[r²SCAN-D4//PBE0-D3(BJ)] the gas-phase reaction Sn(NMe2)3(OiPr) → Sn(NMe2)3 + OiPr (remark: not checked against measurements): bond-breaking enthalpy at 298 K = 266.7 kJ/mol
[CCSD(T)//PBE0-D3(BJ)] the gas-phase reaction Zn(OEt)2 → Zn(OEt) + OEt (remark: not checked against measurements): bond-breaking enthalpy at 298 K = 367.4 kJ/mol
[ωB97M-V//PBE0-D3(BJ)] gas-phase reaction SnCl4(SMe2) → SnCl4 + Me2S (remark: not checked against measurements): bond-breaking enthalpy at 298 K = 46.2 kJ/mol, free energy change ΔG for the reaction at 298 K, 1 bar = 1 kJ/mol, free energy change ΔG for the reaction at 500 K, 1 bar = -31 kJ/mol, free energy change ΔG for the reaction at 700 K, 1 bar = -62 kJ/mol
[r²SCAN-D4//PBE0-D3(BJ)] the gas-phase reaction B(iPr)Cl2 → BCl2 + iPr (remark: not checked against measurements): bond-breaking enthalpy at 298 K = 372.7 kJ/mol
[PBE0-D3(BJ)] the gas-phase reaction BMe3(NH3) → BMe3 + NH3 (remark: this method missed its lab check): bond-breaking enthalpy at 298 K = 61.9 kJ/mol, reaction entropy at 298 K and 1 bar = 174 J/(mol K)
[r²SCAN-D4//PBE0-D3(BJ)] the gas-phase reaction SiCl2(OH)2 → SiCl(OH)2 + Cl: bond-breaking enthalpy at 298 K = 467.1 kJ/mol
[CCSD(T)//PBE0-D3(BJ)] gas-phase reaction LaCl2(OtBu) → LaCl2 + OtBu (remark: not checked against measurements): bond-breaking enthalpy at 298 K = 501.3 kJ/mol
[PBE0-D3(BJ)] gas-phase reaction Cr(CO)5(PEt3) → Cr(CO)4(PEt3) + CO (remark: this method missed its lab check): bond-breaking enthalpy at 298 K = 191.6 kJ/mol, reaction entropy at 298 K and 1 bar = 175 J/(mol K)
[ωB97M(2)//PBE0-D3(BJ)] gas-phase reaction Ir(allyl)(C2H4)2 → Ir(allyl)(C2H4) + C2H4 (remark: not checked against measurements): bond-breaking enthalpy at 298 K = 167.3 kJ/mol
[PBE0-D3(BJ)] gas-phase reaction CdBr → Cd + Br: bond-breaking enthalpy at 298 K = 158.3 kJ/mol, reaction entropy at 298 K and 1 bar = 78 J/(mol K)
[CCSD(T)//PBE0-D3(BJ)] gas-phase reaction BMe2(SiH3) → BMe(SiH3) + Me (remark: not checked against measurements): bond-breaking enthalpy at 298 K = 413.2 kJ/mol
[PBE0-D3(BJ)] gas-phase reaction La(guan)3 → La(guan)2 + guan, guan: N,N'-diisopropyl-2-dimethylamidoguanidinato (remark: not checked against measurements; the functionals disagree widely): bond-breaking enthalpy at 298 K = 462.0 kJ/mol, reaction entropy at 298 K and 1 bar = 240 J/(mol K)
[CCSD(T)//PBE0-D3(BJ)] gas-phase reaction P(vinyl)Cl2 → PCl2 + vinyl (remark: not checked against measurements): bond-breaking enthalpy at 298 K = 326.8 kJ/mol
[CCSD(T)//PBE0-D3(BJ)] gas-phase reaction GaH3(NCMe) → GaH3 + MeCN, NCMe: acetonitrile: bond-breaking enthalpy at 298 K = 56.9 kJ/mol
[r²SCAN-D4//PBE0-D3(BJ)] gas-phase reaction InCl(OiPr)2 → InCl(OiPr) + OiPr (remark: not checked against measurements): bond-breaking enthalpy at 298 K = 269.9 kJ/mol
[PBE0-D3(BJ)] gas-phase reaction ZnCl(NSi2H6) → ZnCl + NSi2H6, NSi2H6: disilylamido (remark: not checked against measurements): bond-breaking enthalpy at 298 K = 360.7 kJ/mol, reaction entropy at 298 K and 1 bar = 172 J/(mol K)
[CCSD(T)//PBE0-D3(BJ)] gas-phase reaction TaF → Ta + F (remark: spin-orbit coupling is treated only roughly; the program warned about an electronic state): bond-breaking enthalpy at 298 K = 550.9 kJ/mol
[r²SCAN-D4//PBE0-D3(BJ)] the gas-phase reaction WCl4(NMe2)2 → WCl4(NMe2) + NMe2 (remark: not checked against measurements): bond-breaking enthalpy at 298 K = 206.5 kJ/mol
[ωB97M-V//PBE0-D3(BJ)] gas-phase reaction SbCl2 → SbCl + Cl: bond-breaking enthalpy at 298 K = 316.4 kJ/mol, free energy change ΔG for the reaction at 298 K, 1 bar = 285 kJ/mol, free energy change ΔG for the reaction at 500 K, 1 bar = 263 kJ/mol, free energy change ΔG for the reaction at 700 K, 1 bar = 240 kJ/mol
[ωB97M-V//PBE0-D3(BJ)] gas-phase reaction Mg(C5Me5)2 → Mg(C5Me5) + C5Me5 (remark: not checked against measurements): bond-breaking enthalpy at 298 K = 321.2 kJ/mol, free energy change ΔG for the reaction at 298 K, 1 bar = 257 kJ/mol, free energy change ΔG for the reaction at 500 K, 1 bar = 209 kJ/mol, free energy change ΔG for the reaction at 700 K, 1 bar = 162 kJ/mol
[r²SCAN-D4//PBE0-D3(BJ)] the gas-phase reaction SiCl3(OCH2CF3) → SiCl3 + OCH2CF3 (remark: not checked against measurements): bond-breaking enthalpy at 298 K = 450.8 kJ/mol
[r²SCAN-D4//PBE0-D3(BJ)] gas-phase reaction Rh(MeCp)(chd) → Rh(MeCp) + chd, chd: 1,3-cyclohexadiene (remark: not checked against measurements): bond-breaking enthalpy at 298 K = 354.2 kJ/mol
[ωB97M-V//PBE0-D3(BJ)] the gas-phase reaction Sc(OtBu)3 → Sc(OtBu)2 + OtBu (remark: not checked against measurements): bond-breaking enthalpy at 298 K = 479.4 kJ/mol, free energy change ΔG for the reaction at 298 K, 1 bar = 431 kJ/mol, free energy change ΔG for the reaction at 500 K, 1 bar = 395 kJ/mol, free energy change ΔG for the reaction at 700 K, 1 bar = 358 kJ/mol
[ωB97M-V//PBE0-D3(BJ)] gas-phase reaction ZrCp(OiPr)3 → ZrCp(OiPr)2 + OiPr (remark: not checked against measurements): bond-breaking enthalpy at 298 K = 451.0 kJ/mol, free energy change ΔG for the reaction at 298 K, 1 bar = 393 kJ/mol, free energy change ΔG for the reaction at 500 K, 1 bar = 351 kJ/mol, free energy change ΔG for the reaction at 700 K, 1 bar = 310 kJ/mol
[ωB97M(2)//PBE0-D3(BJ)] the gas-phase reaction Mg(EtCp)2 → Mg(EtCp) + EtCp (remark: not checked against measurements): bond-breaking enthalpy at 298 K = 326.7 kJ/mol
[CCSD(T)//PBE0-D3(BJ)] gas-phase reaction Ti(SH)4 → Ti(SH)3 + SH (remark: not checked against measurements): bond-breaking enthalpy at 298 K = 307.7 kJ/mol
[ωB97M(2)//PBE0-D3(BJ)] gas-phase reaction SiF3(acac) → SiF3 + acac, acac: acetylacetonato (remark: not checked against measurements): bond-breaking enthalpy at 298 K = 462.7 kJ/mol
[r²SCAN-D4//PBE0-D3(BJ)] gas-phase reaction PtF3 → PtF2 + F (remark: not checked against measurements; spin-orbit coupling is treated only roughly): bond-breaking enthalpy at 298 K = 235.5 kJ/mol
[PBE0-D3(BJ)] the gas-phase reaction SeClBr → SeCl + Br: bond-breaking enthalpy at 298 K = 204.6 kJ/mol, reaction entropy at 298 K and 1 bar = 109 J/(mol K)
[PBE0-D3(BJ)] the gas-phase reaction Zr(NMe2)3(Me-amd) → Zr(NMe2)3 + Me-amd, Me-amd: N,N'-dimethylacetamidinato (remark: not checked against measurements): bond-breaking enthalpy at 298 K = 426.7 kJ/mol, reaction entropy at 298 K and 1 bar = 189 J/(mol K)
[ωB97M-V//PBE0-D3(BJ)] gas-phase reaction TeH(NHtBu) → TeH + NHtBu (remark: not checked against measurements; spin-orbit coupling is treated only roughly): bond-breaking enthalpy at 298 K = 189.2 kJ/mol, free energy change ΔG for the reaction at 298 K, 1 bar = 142 kJ/mol, free energy change ΔG for the reaction at 500 K, 1 bar = 109 kJ/mol, free energy change ΔG for the reaction at 700 K, 1 bar = 77 kJ/mol
[ωB97M(2)//PBE0-D3(BJ)] gas-phase reaction Ta(tBu)Cl4 → TaCl4 + tBu: bond-breaking enthalpy at 298 K = 191.6 kJ/mol